DFT results

r2SCAN+rVV10 predicts that Fr2RbScCl6 (space group Fm-3m) has a VB1–VB2 splitting of 0.00 eV.